Relaxed structures from a DFT study of the reaction O-H* + NbF5 → O-NbF4* + HF (first ligand exchange) on hydroxylated α-Al2O3(0001), with 15.3 bridging OH per nm²

They can include metastable forms, forms that only their symmetry keeps from distorting, and reference structures, such as a clean host or a free molecule. Many lattices were held, and may come from another functional. Learned potentials proposed many of the starting structures, and made any amorphous part.

A slab (49 Al, 5 F, 21 H, 1 Nb and 84 O atoms), relaxed in r2SCAN+rVV10 with the first 35 atoms held:
160
Lattice="12.5758 0 0 -6.2879 10.891 0 0 0 22.5" pbc="T T F"
Al 0.001 0 6
Al 8.085 1.556 6
Al 3.594 3.112 6
Al -0.897 4.668 6
Al 7.187 6.224 6
Al 2.696 7.78 6
Al -1.796 9.335 6
O 11.002 0.59 6.137
O 1.299 1.069 6.137
O 3.871 1.453 6.137
O 6.511 2.146 6.137
O 9.383 2.625 6.137
O -0.621 3.009 6.137
O 2.019 3.702 6.137
O 4.892 4.181 6.137
O 7.464 4.565 6.137
O -2.472 5.258 6.137
O 0.401 5.737 6.137
O 2.972 6.121 6.137
O 5.612 6.814 6.137
O -4.091 7.293 6.137
O -1.519 7.677 6.137
O 1.121 8.369 6.137
O 3.994 8.848 6.137
O 6.565 9.233 6.137
O -3.37 9.925 6.137
O -0.498 10.404 6.137
O 2.074 10.789 6.137
Al 5.391 1.038 7.002
Al 0.899 2.594 7.002
Al 8.984 4.149 7.002
Al 4.492 5.705 7.002
Al 0.001 7.261 7.002
Al -4.491 8.817 7.002
Al 3.594 10.373 7.002
Al 2.696 0.517 7.279
Al 10.778 2.073 7.28
Al 6.291 3.63 7.28
Al 1.796 5.187 7.273
Al -2.695 6.744 7.278
Al 5.392 8.298 7.279
Al 0.899 9.857 7.279
O 4.276 0.069 8.28
O 6.787 0.561 8.277
O 9.601 0.933 8.28
O -0.214 1.619 8.282
O 2.295 2.112 8.274
O 5.108 2.49 8.278
O 7.87 3.178 8.281
O 10.382 3.669 8.28
O 0.611 4.04 8.276
O 3.378 4.733 8.275
O 5.89 5.225 8.279
O 8.702 5.597 8.281
O -1.12 6.293 8.272
O 1.397 6.784 8.271
O 4.211 7.155 8.271
O 6.974 7.843 8.279
O -3.093 8.339 8.276
O -0.287 8.713 8.278
O 2.48 9.404 8.277
O 4.992 9.894 8.278
O -4.773 10.265 8.277
Al 3.597 3.106 9.137
Al -0.906 4.671 9.142
Al 2.697 7.785 9.141
Al -6.283 10.882 9.149
Al 8.086 1.556 9.158
Al 7.192 6.222 9.155
Al -1.802 9.339 9.156
Al 5.391 1.037 9.615
Al 0.892 2.574 9.599
Al 8.979 4.151 9.618
Al 4.505 5.708 9.597
Al -0.017 7.281 9.596
Al -4.486 8.81 9.613
Al 3.595 10.377 9.615
O 2.201 3.594 10.437
O 0.196 5.63 10.417
O 2.972 6.348 10.429
O 8.361 0.126 10.454
O 11.199 0.479 10.472
O 1.117 0.953 10.467
O 3.863 1.68 10.461
O 6.69 2.037 10.473
O 9.199 2.521 10.465
O -0.609 3.219 10.48
O 4.688 4.082 10.475
O 7.456 4.788 10.466
O -2.278 5.14 10.476
O 5.799 6.702 10.459
O 8.305 7.18 10.469
O -1.527 7.899 10.463
O 1.307 8.254 10.461
O 3.813 8.737 10.459
O 6.565 9.446 10.461
O -3.18 9.811 10.465
O -0.678 10.294 10.464
Al 1.774 5.207 11.228
Al 2.71 0.506 11.406
Al 10.768 2.066 11.4
Al 6.283 3.629 11.413
Al -2.692 6.732 11.411
Al 5.392 8.285 11.409
Al 0.913 9.864 11.39
Al 8.069 1.581 11.735
Al 3.564 3.126 11.697
Al -0.892 4.649 11.72
Al 7.159 6.238 11.721
Al 2.696 7.807 11.715
Al -1.793 9.342 11.725
Al 6.285 10.871 11.706
O 4.208 7.299 12.546
O 6.936 0.446 12.601
O 9.611 1.109 12.557
O -0.363 1.519 12.643
O 2.41 2.025 12.566
H 0.422 2.102 12.649
O 5.077 2.686 12.581
O 7.649 3.1 12.625
O -1.991 3.53 12.616
O 0.698 4.332 12.593
O 3.112 4.713 12.587
O 6.012 5.121 12.594
O 8.69 5.766 12.585
O -1.286 6.191 12.55
O 1.553 6.639 12.576
H 0.665 7.052 12.603
O 6.763 7.759 12.621
O -2.937 8.221 12.603
H 7.508 8.384 12.645
O -0.242 8.862 12.567
O 2.275 9.318 12.604
O 5.135 9.779 12.594
O -4.754 10.427 12.567
O -2.214 10.865 12.62
H 4.82 0.597 12.675
H 8.39 3.728 12.673
H 3.863 5.343 12.672
H 3.028 9.933 12.66
H 7.284 0.193 13.461
H 9.791 1.26 13.497
H 2.649 1.915 13.494
H 5.2 2.891 13.51
H -1.765 3.319 13.53
H 6.322 4.874 13.469
H 8.785 6.03 13.502
H -1.142 6.318 13.493
H 4.279 7.391 13.5
H -2.672 8.064 13.511
H -0.075 9.099 13.482
H 5.417 9.518 13.475
H -4.581 10.646 13.484
H 11.636 1.452 13.992
Nb 1.541 4.958 14.194
F 11.048 1.459 14.79
F 0.289 6.309 14.785
F 2.681 3.569 14.867
F 2.883 6.131 14.881
F 0.288 3.913 15.155

A slab (49 Al, 5 F, 21 H, 1 Nb and 84 O atoms), relaxed in r2SCAN+rVV10 with the first 35 atoms held:
160
Lattice="12.5758 0 0 -6.2879 10.891 0 0 0 22.5" pbc="T T F"
Al 0.001 0 6
Al 8.085 1.556 6
Al 3.594 3.112 6
Al -0.897 4.668 6
Al 7.187 6.224 6
Al 2.696 7.78 6
Al -1.796 9.335 6
O 11.002 0.59 6.137
O 1.299 1.069 6.137
O 3.871 1.453 6.137
O 6.511 2.146 6.137
O 9.383 2.625 6.137
O -0.621 3.009 6.137
O 2.019 3.702 6.137
O 4.892 4.181 6.137
O 7.464 4.565 6.137
O -2.472 5.258 6.137
O 0.401 5.737 6.137
O 2.972 6.121 6.137
O 5.612 6.814 6.137
O -4.091 7.293 6.137
O -1.519 7.677 6.137
O 1.121 8.369 6.137
O 3.994 8.848 6.137
O 6.565 9.233 6.137
O -3.37 9.925 6.137
O -0.498 10.404 6.137
O 2.074 10.789 6.137
Al 5.391 1.038 7.002
Al 0.899 2.594 7.002
Al 8.984 4.149 7.002
Al 4.492 5.705 7.002
Al 0.001 7.261 7.002
Al -4.491 8.817 7.002
Al 3.594 10.373 7.002
Al 2.695 0.52 7.281
Al 10.781 2.074 7.28
Al 6.288 3.628 7.277
Al 1.797 5.185 7.28
Al -2.692 6.743 7.277
Al 5.39 8.302 7.278
Al 0.899 9.855 7.277
O 4.278 0.066 8.278
O 6.788 0.557 8.27
O 9.6 0.932 8.276
O -0.215 1.623 8.275
O 2.295 2.121 8.286
O 5.107 2.493 8.282
O 7.867 3.18 8.284
O 10.377 3.672 8.274
O 0.62 4.043 8.281
O 3.38 4.731 8.284
O 5.885 5.223 8.28
O 8.694 5.597 8.277
O -1.116 6.289 8.273
O 1.402 6.78 8.275
O 4.206 7.151 8.283
O 6.97 7.848 8.275
O -3.091 8.339 8.272
O -0.28 8.709 8.273
O 2.482 9.403 8.276
O 4.993 9.894 8.276
O -4.772 10.268 8.273
Al 8.089 1.545 9.15
Al -0.899 4.665 9.146
Al 7.182 6.227 9.131
Al 2.69 7.783 9.149
Al 0.003 0.005 9.152
Al 3.595 3.107 9.164
Al -1.79 9.33 9.151
Al 5.381 1.024 9.605
Al 0.898 2.597 9.62
Al 8.978 4.147 9.607
Al 4.48 5.711 9.602
Al 0.003 7.262 9.603
Al -4.483 8.83 9.6
Al 3.595 10.371 9.611
O 6.699 2.02 10.44
O 0.199 5.629 10.445
O 8.321 7.188 10.441
O 6.571 9.462 10.45
O 8.367 0.12 10.462
O 11.186 0.477 10.465
O 1.112 0.96 10.455
O 3.869 1.684 10.454
O 9.19 2.521 10.464
O -0.632 3.231 10.451
O 2.217 3.615 10.499
O 4.688 4.098 10.497
O 7.441 4.799 10.475
O -2.297 5.146 10.458
O 2.966 6.311 10.482
O 5.808 6.707 10.46
O -1.512 7.901 10.453
O 1.32 8.25 10.452
O 3.815 8.727 10.455
O -3.176 9.812 10.457
O -0.671 10.291 10.458
Al 6.279 3.587 11.317
Al 2.701 0.508 11.398
Al 10.778 2.072 11.395
Al 1.747 5.183 11.392
Al -2.669 6.744 11.384
Al 5.41 8.322 11.375
Al 0.921 9.843 11.393
Al -0.016 0.028 11.726
Al 8.061 1.59 11.727
Al -0.934 4.678 11.713
Al 7.234 6.295 11.674
Al 2.699 7.767 11.714
Al -1.801 9.355 11.718
Al 3.561 3.117 11.76
O 2.418 1.965 12.549
O 5.143 2.678 12.524
O 0.602 4.219 12.546
H 5.094 5.846 12.539
O 4.278 7.271 12.52
O 6.948 0.442 12.6
O 9.593 1.119 12.573
O -0.43 1.544 12.618
O 7.611 3.154 12.579
O 10.514 3.558 12.596
H 8.368 3.765 12.63
O 5.932 5.266 12.605
O 8.699 5.76 12.561
O -1.324 6.206 12.608
O 1.572 6.64 12.563
H -0.579 6.832 12.632
O 6.789 7.783 12.589
O -2.937 8.218 12.585
H 7.521 8.425 12.646
O -0.26 8.871 12.562
O 2.296 9.287 12.615
O 5.131 9.776 12.585
O -4.771 10.417 12.563
O -2.216 10.862 12.613
H 4.811 0.599 12.668
H 0.321 2.165 12.65
H 3.049 9.902 12.657
O 3.191 4.514 12.937
H -2.593 7.961 13.445
H 5.455 9.501 13.448
H 7.303 0.189 13.457
H 9.778 1.339 13.487
H 2.644 1.84 13.48
H 5.373 2.792 13.45
H -1.701 3.31 13.452
H 0.721 4.477 13.471
H 5.963 4.938 13.541
H 8.853 5.992 13.478
H 1.618 6.498 13.512
H 4.295 7.415 13.477
H -0.106 9.119 13.475
H -4.583 10.671 13.469
F 5.269 4.3 14.832
Nb 3.319 4.584 14.852
F 1.44 5.038 14.938
F 3.729 6.463 14.919
F 3.119 2.677 14.971
F 3.321 4.555 16.742

A slab (49 Al, 5 F, 21 H, 1 Nb and 84 O atoms), relaxed in r2SCAN+rVV10 with the first 35 atoms held:
160
Lattice="12.5758 0 0 -6.2879 10.891 0 0 0 22.5" pbc="T T F"
Al 0.001 0 6
Al 8.085 1.556 6
Al 3.594 3.112 6
Al -0.897 4.668 6
Al 7.187 6.224 6
Al 2.696 7.78 6
Al -1.796 9.335 6
O 11.002 0.59 6.137
O 1.299 1.069 6.137
O 3.871 1.453 6.137
O 6.511 2.146 6.137
O 9.383 2.625 6.137
O -0.621 3.009 6.137
O 2.019 3.702 6.137
O 4.892 4.181 6.137
O 7.464 4.565 6.137
O -2.472 5.258 6.137
O 0.401 5.737 6.137
O 2.972 6.121 6.137
O 5.612 6.814 6.137
O -4.091 7.293 6.137
O -1.519 7.677 6.137
O 1.121 8.369 6.137
O 3.994 8.848 6.137
O 6.565 9.233 6.137
O -3.37 9.925 6.137
O -0.498 10.404 6.137
O 2.074 10.789 6.137
Al 5.391 1.038 7.002
Al 0.899 2.594 7.002
Al 8.984 4.149 7.002
Al 4.492 5.705 7.002
Al 0.001 7.261 7.002
Al -4.491 8.817 7.002
Al 3.594 10.373 7.002
Al 2.695 0.518 7.281
Al 10.78 2.073 7.279
Al 6.291 3.63 7.278
Al 1.798 5.187 7.277
Al -2.696 6.743 7.276
Al 5.391 8.299 7.28
Al 0.9 9.856 7.276
O 4.276 0.07 8.278
O 6.788 0.557 8.273
O 9.6 0.929 8.275
O -0.213 1.624 8.278
O 2.296 2.125 8.29
O 5.111 2.492 8.283
O 7.871 3.175 8.277
O 10.38 3.668 8.272
O 0.622 4.045 8.286
O 3.379 4.729 8.286
O 5.885 5.22 8.281
O 8.698 5.597 8.274
O -1.119 6.292 8.269
O 1.398 6.782 8.275
O 4.205 7.15 8.279
O 6.971 7.845 8.275
O -3.094 8.339 8.273
O -0.286 8.713 8.275
O 2.479 9.401 8.274
O 4.992 9.893 8.275
O -4.774 10.269 8.275
Al 8.09 1.55 9.149
Al -0.909 4.667 9.14
Al 2.693 7.783 9.147
Al 0.003 0 9.153
Al 3.604 3.11 9.155
Al 7.188 6.221 9.15
Al -1.802 9.337 9.15
Al 5.394 1.032 9.609
Al 0.899 2.594 9.615
Al 8.976 4.143 9.608
Al 4.495 5.706 9.61
Al -0.014 7.281 9.592
Al -4.494 8.815 9.608
Al 3.597 10.368 9.609
O 0.176 5.642 10.425
O 8.365 0.113 10.457
O 11.191 0.475 10.461
O 1.115 0.963 10.459
O 3.866 1.679 10.451
O 6.707 2.027 10.452
O 9.203 2.513 10.459
O -0.62 3.236 10.458
O 2.225 3.624 10.514
O 4.69 4.085 10.509
O 7.458 4.783 10.457
O -2.295 5.139 10.46
O 2.964 6.312 10.468
O 5.805 6.699 10.452
O 8.3 7.181 10.456
O -1.525 7.901 10.456
O 1.312 8.246 10.456
O 3.809 8.728 10.451
O 6.566 9.458 10.457
O -3.184 9.811 10.458
O -0.679 10.293 10.46
Al 1.708 5.22 11.296
Al 2.695 0.507 11.392
Al 10.785 2.067 11.388
Al 6.31 3.615 11.389
Al -2.699 6.737 11.385
Al 5.403 8.296 11.389
Al 0.91 9.84 11.385
Al 12.556 0.016 11.726
Al 8.072 1.564 11.718
Al 3.605 3.089 11.733
Al -0.934 4.678 11.714
Al 7.166 6.239 11.717
Al 2.702 7.788 11.722
Al -1.814 9.351 11.716
O 5.156 2.603 12.531
O 0.648 4.243 12.534
O 1.594 6.617 12.543
O 4.246 7.318 12.517
O 6.952 0.425 12.602
O 9.613 1.095 12.561
O -0.418 1.544 12.616
O 2.435 2.001 12.561
H 0.342 2.153 12.638
O 7.669 3.088 12.613
O -2.036 3.549 12.61
O 6.03 5.107 12.589
O 8.705 5.76 12.557
O -1.32 6.206 12.608
H -0.592 6.85 12.62
O 6.773 7.762 12.613
O -2.944 8.219 12.594
H 7.529 8.373 12.646
O -0.272 8.86 12.563
O 2.274 9.297 12.62
O 5.134 9.778 12.591
O -4.765 10.435 12.562
O -2.221 10.868 12.612
H 4.809 0.606 12.651
H 8.42 3.706 12.655
H 3.034 9.905 12.66
H 4.176 5.162 12.751
O 3.409 4.569 12.99
H 7.339 0.154 13.439
H -1.657 3.272 13.449
H 0.745 4.534 13.447
H -2.586 7.949 13.444
H 5.461 9.486 13.447
H 9.78 1.333 13.473
H 2.658 1.801 13.474
H 5.377 2.763 13.453
H 6.33 4.836 13.463
H 8.859 5.987 13.475
H 1.646 6.454 13.486
H 4.397 7.387 13.461
H -0.12 9.142 13.466
H -4.584 10.652 13.478
F 5.207 3.989 15.039
F 1.567 5.131 14.981
F 3.954 6.362 15.022
F 2.845 2.746 15.081
Nb 3.394 4.556 15.107
F 3.368 4.606 16.962

A slab (49 Al, 5 F, 21 H, 1 Nb and 84 O atoms), relaxed in r2SCAN+rVV10 with the first 35 atoms held:
160
Lattice="12.5758 0 0 -6.2879 10.891 0 0 0 22.5" pbc="T T F"
Al 0.001 0 6
Al 8.085 1.556 6
Al 3.594 3.112 6
Al -0.897 4.668 6
Al 7.187 6.224 6
Al 2.696 7.78 6
Al -1.796 9.335 6
O 11.002 0.59 6.137
O 1.299 1.069 6.137
O 3.871 1.453 6.137
O 6.511 2.146 6.137
O 9.383 2.625 6.137
O -0.621 3.009 6.137
O 2.019 3.702 6.137
O 4.892 4.181 6.137
O 7.464 4.565 6.137
O -2.472 5.258 6.137
O 0.401 5.737 6.137
O 2.972 6.121 6.137
O 5.612 6.814 6.137
O -4.091 7.293 6.137
O -1.519 7.677 6.137
O 1.121 8.369 6.137
O 3.994 8.848 6.137
O 6.565 9.233 6.137
O -3.37 9.925 6.137
O -0.498 10.404 6.137
O 2.074 10.789 6.137
Al 5.391 1.038 7.002
Al 0.899 2.594 7.002
Al 8.984 4.149 7.002
Al 4.492 5.705 7.002
Al 0.001 7.261 7.002
Al -4.491 8.817 7.002
Al 3.594 10.373 7.002
Al 2.695 0.516 7.278
Al 10.779 2.072 7.281
Al 6.291 3.63 7.279
Al 1.797 5.189 7.272
Al -2.696 6.745 7.278
Al 5.392 8.299 7.282
Al 0.899 9.856 7.28
O 4.276 0.069 8.279
O 6.788 0.562 8.279
O 9.602 0.933 8.284
O -0.216 1.618 8.283
O 2.294 2.111 8.271
O 5.109 2.49 8.275
O 7.871 3.177 8.284
O 10.381 3.667 8.278
O 0.612 4.039 8.272
O 3.379 4.733 8.272
O 5.892 5.225 8.278
O 8.702 5.597 8.28
O -1.119 6.292 8.271
O 1.397 6.785 8.273
O 4.211 7.156 8.272
O 6.973 7.844 8.28
O -3.094 8.338 8.276
O -0.287 8.713 8.278
O 2.478 9.405 8.279
O 4.991 9.895 8.284
O -4.775 10.264 8.278
Al 3.595 3.107 9.128
Al -0.904 4.668 9.128
Al 2.698 7.788 9.148
Al 8.089 1.554 9.159
Al 7.194 6.223 9.155
Al -1.804 9.338 9.155
Al -6.283 10.881 9.164
Al 5.391 1.036 9.611
Al 0.888 2.571 9.595
Al 8.977 4.147 9.617
Al 4.507 5.71 9.595
Al -0.016 7.279 9.597
Al -4.492 8.813 9.615
Al 3.596 10.375 9.622
O 2.203 3.597 10.431
O 0.2 5.623 10.417
O 2.976 6.346 10.426
O 8.359 0.127 10.463
O 11.192 0.479 10.492
O 1.112 0.951 10.461
O 3.863 1.679 10.45
O 6.688 2.042 10.472
O 9.202 2.523 10.481
O -0.617 3.219 10.474
O 4.696 4.082 10.468
O 7.46 4.788 10.469
O -2.284 5.143 10.469
O 5.803 6.701 10.457
O 8.307 7.182 10.47
O -1.527 7.899 10.464
O 1.301 8.252 10.464
O 3.802 8.735 10.464
O 6.564 9.448 10.47
O -3.184 9.811 10.466
O -0.682 10.295 10.461
Al 1.794 5.221 11.242
Al 2.693 0.513 11.397
Al 10.772 2.057 11.434
Al 6.286 3.634 11.418
Al -2.688 6.739 11.41
Al 5.383 8.28 11.407
Al 0.907 9.86 11.393
Al 8.049 1.585 11.73
Al 3.59 3.119 11.677
Al -0.908 4.655 11.679
Al 7.164 6.239 11.72
Al 2.67 7.787 11.734
Al -1.801 9.354 11.724
Al 6.273 10.882 11.74
O 2.401 2.05 12.544
H 0.93 3.281 12.457
O 0.722 4.237 12.541
O -1.252 6.188 12.54
O 4.201 7.286 12.534
O 6.921 0.448 12.597
O 9.572 1.108 12.585
O -0.454 1.482 12.634
O 5.086 2.681 12.576
O 7.651 3.106 12.631
O -1.984 3.55 12.637
O 3.119 4.682 12.589
O 6.015 5.124 12.594
O 8.7 5.77 12.589
O 1.546 6.587 12.575
H 0.639 6.943 12.629
O 6.763 7.753 12.624
O -2.93 8.219 12.609
H 7.504 8.384 12.647
O -0.257 8.879 12.571
O 2.261 9.307 12.618
O 5.127 9.748 12.598
O -4.758 10.44 12.58
O -2.23 10.88 12.614
H 4.803 0.613 12.674
H 8.392 3.734 12.671
H 3.865 5.316 12.675
H 3.029 9.904 12.67
H -0.005 1.905 13.377
H 7.272 0.196 13.455
H 9.73 1.338 13.502
H 2.646 1.936 13.471
H 5.132 2.909 13.508
H -1.647 3.365 13.519
H 6.313 4.873 13.473
H 8.772 6.066 13.499
H -1.159 6.176 13.499
H 4.276 7.332 13.49
H -2.624 8.051 13.503
H -0.095 9.138 13.481
H 5.429 9.462 13.464
H -4.558 10.66 13.491
Nb 1.79 4.741 14.474
F 0.689 3.095 14.682
F 0.163 5.753 14.709
F 3.18 3.418 14.764
F 3.047 6.131 14.791
F 1.706 4.722 16.334

A slab (49 Al, 5 F, 21 H, 1 Nb and 84 O atoms), relaxed in r2SCAN+rVV10 with the first 35 atoms held:
160
Lattice="12.5758 0 0 -6.2879 10.891 0 0 0 22.5" pbc="T T F"
Al 0.001 0 6
Al 8.085 1.556 6
Al 3.594 3.112 6
Al -0.897 4.668 6
Al 7.187 6.224 6
Al 2.696 7.78 6
Al -1.796 9.335 6
O 11.002 0.59 6.137
O 1.299 1.069 6.137
O 3.871 1.453 6.137
O 6.511 2.146 6.137
O 9.383 2.625 6.137
O -0.621 3.009 6.137
O 2.019 3.702 6.137
O 4.892 4.181 6.137
O 7.464 4.565 6.137
O -2.472 5.258 6.137
O 0.401 5.737 6.137
O 2.972 6.121 6.137
O 5.612 6.814 6.137
O -4.091 7.293 6.137
O -1.519 7.677 6.137
O 1.121 8.369 6.137
O 3.994 8.848 6.137
O 6.565 9.233 6.137
O -3.37 9.925 6.137
O -0.498 10.404 6.137
O 2.074 10.788 6.137
Al 5.39 1.038 7.002
Al 0.899 2.594 7.002
Al 8.984 4.149 7.002
Al 4.492 5.705 7.002
Al 0.001 7.261 7.002
Al -4.49 8.817 7.002
Al 3.594 10.373 7.002
Al 2.695 0.518 7.281
Al 10.78 2.072 7.279
Al 6.291 3.63 7.278
Al 1.798 5.187 7.278
Al -2.696 6.743 7.277
Al 5.391 8.299 7.28
Al 0.9 9.856 7.276
O 4.277 0.07 8.279
O 6.788 0.557 8.273
O 9.601 0.929 8.275
O -0.213 1.624 8.278
O 2.296 2.125 8.29
O 5.111 2.493 8.282
O 7.871 3.175 8.277
O 10.381 3.668 8.272
O 0.622 4.045 8.286
O 3.379 4.73 8.286
O 5.886 5.22 8.281
O 8.698 5.597 8.275
O -1.119 6.292 8.269
O 1.399 6.782 8.275
O 4.205 7.15 8.28
O 6.971 7.845 8.276
O -3.094 8.339 8.274
O -0.285 8.713 8.275
O 2.48 9.401 8.274
O 4.992 9.893 8.276
O -4.773 10.269 8.275
Al 8.09 1.55 9.15
Al -0.909 4.668 9.14
Al 2.694 7.783 9.148
Al 0.004 0 9.152
Al 3.605 3.111 9.154
Al 7.189 6.222 9.151
Al -1.801 9.338 9.151
Al 5.395 1.032 9.609
Al 0.9 2.594 9.616
Al 8.976 4.143 9.608
Al 4.495 5.706 9.609
Al -0.013 7.281 9.592
Al -4.493 8.815 9.608
Al 3.596 10.368 9.609
O 3.866 1.679 10.449
O 0.177 5.641 10.425
O 8.365 0.113 10.457
O 11.191 0.475 10.461
O 1.115 0.963 10.458
O 6.707 2.028 10.452
O 9.204 2.513 10.46
O -0.618 3.236 10.459
O 2.224 3.625 10.514
O 4.691 4.086 10.509
O 7.459 4.783 10.458
O -2.294 5.138 10.46
O 2.965 6.312 10.468
O 5.806 6.699 10.453
O 8.3 7.181 10.456
O -1.525 7.901 10.455
O 1.313 8.247 10.455
O 3.81 8.728 10.452
O 6.567 9.457 10.457
O -3.183 9.812 10.458
O -0.679 10.292 10.46
Al 1.709 5.22 11.297
Al 2.696 0.507 11.391
Al 10.786 2.066 11.388
Al 6.311 3.615 11.391
Al -2.698 6.738 11.383
Al 5.403 8.296 11.389
Al 0.909 9.839 11.387
Al 12.557 0.016 11.725
Al 8.072 1.564 11.718
Al 3.606 3.089 11.731
Al -0.934 4.678 11.714
Al 7.167 6.238 11.719
Al 2.703 7.789 11.722
Al -1.814 9.352 11.717
O 5.155 2.603 12.53
O 0.648 4.245 12.539
O 1.593 6.619 12.54
O 4.246 7.315 12.518
O 6.95 0.426 12.6
O 9.613 1.094 12.561
O -0.416 1.543 12.617
O 2.434 2.002 12.556
H 0.343 2.152 12.637
O 7.671 3.088 12.614
O -2.035 3.549 12.611
O 6.032 5.105 12.594
O 8.708 5.759 12.555
O -1.32 6.207 12.608
H -0.592 6.853 12.62
O 6.773 7.761 12.615
O -2.945 8.219 12.594
H 7.53 8.372 12.647
O -0.272 8.86 12.563
O 2.274 9.298 12.62
O 5.136 9.777 12.591
O -4.765 10.435 12.561
O -2.221 10.868 12.613
H 4.809 0.606 12.652
H 8.422 3.705 12.655
H 4.161 5.173 12.749
H 3.032 9.908 12.663
O 3.402 4.569 12.987
H 7.326 0.16 13.444
H -1.65 3.269 13.446
H 0.738 4.549 13.448
H -2.587 7.949 13.443
H 5.466 9.484 13.446
H 9.778 1.336 13.474
H 2.647 1.805 13.473
H 5.369 2.767 13.453
H 6.337 4.833 13.466
H 8.873 5.987 13.471
H 1.637 6.459 13.485
H 4.403 7.389 13.462
H -0.12 9.138 13.468
H -4.58 10.65 13.476
F 5.169 3.906 15.041
F 1.581 5.206 14.979
F 4.023 6.333 15.022
F 2.744 2.774 15.074
Nb 3.383 4.554 15.104
F 3.357 4.602 16.959

A slab (49 Al, 5 F, 21 H, 1 Nb and 84 O atoms), relaxed in r2SCAN+rVV10 with the first 35 atoms held:
160
Lattice="12.5758 0 0 -6.2879 10.891 0 0 0 22.5" pbc="T T F"
Al 0.001 0 6
Al 8.085 1.556 6
Al 3.594 3.112 6
Al -0.897 4.668 6
Al 7.187 6.224 6
Al 2.696 7.78 6
Al -1.796 9.335 6
O 11.002 0.59 6.137
O 1.299 1.069 6.137
O 3.871 1.453 6.137
O 6.511 2.146 6.137
O 9.383 2.625 6.137
O -0.621 3.009 6.137
O 2.019 3.702 6.137
O 4.892 4.181 6.137
O 7.464 4.565 6.137
O -2.472 5.258 6.137
O 0.401 5.737 6.137
O 2.972 6.121 6.137
O 5.612 6.814 6.137
O -4.091 7.293 6.137
O -1.519 7.677 6.137
O 1.121 8.369 6.137
O 3.994 8.848 6.137
O 6.565 9.233 6.137
O -3.37 9.925 6.137
O -0.498 10.404 6.137
O 2.074 10.789 6.137
Al 5.391 1.038 7.002
Al 0.899 2.594 7.002
Al 8.984 4.149 7.002
Al 4.492 5.705 7.002
Al 0.001 7.261 7.002
Al -4.491 8.817 7.002
Al 3.594 10.373 7.002
Al 2.698 0.519 7.279
Al 10.78 2.075 7.278
Al 6.287 3.631 7.275
Al 1.798 5.187 7.28
Al -2.693 6.744 7.277
Al 5.39 8.297 7.281
Al 0.899 9.852 7.278
O 4.278 0.063 8.277
O 6.787 0.556 8.272
O 9.604 0.933 8.286
O -0.213 1.617 8.286
O 2.293 2.108 8.282
O 5.105 2.485 8.274
O 7.864 3.18 8.268
O 10.381 3.67 8.274
O 0.612 4.038 8.279
O 3.378 4.733 8.275
O 5.889 5.228 8.273
O 8.697 5.601 8.275
O -1.114 6.289 8.274
O 1.399 6.781 8.275
O 4.209 7.157 8.275
O 6.972 7.849 8.278
O -3.093 8.336 8.273
O -0.28 8.709 8.275
O 2.482 9.403 8.278
O 4.991 9.905 8.29
O -4.77 10.272 8.283
Al 8.073 1.556 9.139
Al -0.899 4.671 9.147
Al -1.791 9.328 9.15
Al 3.596 3.11 9.151
Al 7.181 6.226 9.15
Al 2.698 7.779 9.153
Al -6.276 10.89 9.154
Al 5.383 1.03 9.608
Al 0.903 2.593 9.611
Al 8.969 4.169 9.591
Al 4.489 5.703 9.607
Al 0.004 7.256 9.609
Al -4.486 8.812 9.609
Al 3.595 10.373 9.615
O 9.159 2.529 10.424
O 6.561 9.458 10.449
O 8.364 0.124 10.459
O 11.207 0.512 10.514
O 1.098 0.974 10.511
O 3.867 1.67 10.459
O 6.688 2.026 10.459
O -0.628 3.199 10.468
O 2.213 3.586 10.454
O 4.707 4.07 10.455
O 7.458 4.789 10.454
O -2.28 5.135 10.454
O 0.217 5.615 10.451
O 2.973 6.345 10.456
O 5.799 6.7 10.457
O 8.304 7.181 10.46
O -1.515 7.891 10.457
O 1.31 8.254 10.461
O 3.809 8.741 10.458
O -3.173 9.806 10.452
O -0.677 10.291 10.459
Al 10.692 2.108 11.296
Al 2.718 0.502 11.391
Al 6.285 3.626 11.381
Al 1.811 5.183 11.389
Al -2.682 6.727 11.386
Al 5.391 8.285 11.391
Al 0.905 9.845 11.389
Al 8.049 1.566 11.713
Al 3.574 3.126 11.72
Al -0.889 4.675 11.722
Al 7.17 6.239 11.716
Al 2.676 7.794 11.725
Al -1.808 9.342 11.719
Al -6.274 10.866 11.731
O 9.631 1.133 12.539
O -1.999 3.506 12.54
O 0.654 4.203 12.517
O -4.725 10.38 12.53
O 6.947 0.437 12.609
O 2.44 1.992 12.596
O 5.116 2.648 12.555
O 7.663 3.094 12.606
H 8.391 3.74 12.618
O 3.181 4.649 12.615
O 6.039 5.107 12.593
H 3.937 5.261 12.646
O 8.711 5.747 12.562
O -1.319 6.185 12.62
O 1.543 6.665 12.591
O 4.218 7.321 12.56
O 6.762 7.755 12.612
O -2.93 8.204 12.601
O -0.267 8.873 12.561
O 2.279 9.322 12.616
O 5.129 9.779 12.556
H 3.038 9.931 12.637
O -2.209 10.866 12.615
H 4.83 0.592 12.655
H -0.56 6.794 12.662
H 7.503 8.385 12.652
H 0.574 2.054 12.755
O -0.188 1.454 12.992
H 7.326 0.16 13.448
H 9.721 1.438 13.448
H 6.398 4.839 13.443
H 1.872 6.373 13.446
H -2.552 7.936 13.443
H 2.752 1.718 13.465
H 5.286 2.881 13.469
H 10.619 3.344 13.484
H 0.812 4.268 13.461
H 8.864 6.028 13.466
H 4.404 7.531 13.477
H -0.101 9.11 13.474
H 5.334 9.585 13.475
H -4.513 10.544 13.453
F 1.562 0.767 15.048
F 10.564 2.108 14.979
F 0.445 3.212 15.021
Nb -0.215 1.44 15.107
F 5.409 10.56 15.077
F -0.241 1.496 16.963
